formula, space group, functional, remark, volume [Å³ per atom]
Ga₅AlN₆, Cm, PBEsol, -, 11
Li₄BiH₄, I4/m, PET-OMat-S (machine-learned potential), doubtful: it relaxed to a cell whose proportions differ from the given one's by over 8%, 11